{"formula": "Cs2SO4", "sg": "Pnma", "xc": "HSE06", "remark": "the highest of several in any direction", "zone-center LO phonon frequency [cm⁻¹]": 1180}